Simulation summary

formula, symmetry, system, theory, E_vac − E_VBM [eV]
MgBeTe2, I-42d, "(101) surface, ending in half a plane of Te over Be, from the bulk band edges", r2SCAN+rVV10, 6.36
triclinic HfZr3O8, No. 2, "(112) surface, outermost layer 2 O, subsurface 2 O and 2 O, from the bulk band edges", HSE06 hybrid DFT, 7.85